Simulation summary

[Boltzmann equation in the hybrid HSE06] PON (phosphoryl nitride) (space group #24): coherence (tunnelling) conductivity normalised to total κL at 300 K (HSE06 + BTE) = 0.41 %, max/min LTC anisotropy at 300 K (DFT-HSE06 + BTE) = 1.25, smallest eigenvalue of κ_lat (HSE06, phonon BTE, T = 300 K) = 42.41 W m-1 K-1, mean relative phonon linewidth at 300 K (BTE, HSE06) = 0.73 %, HSE06 lattice thermal conductivity κ_lat at 300 K, averaged over x, y and z = 48.4 W m-1 K-1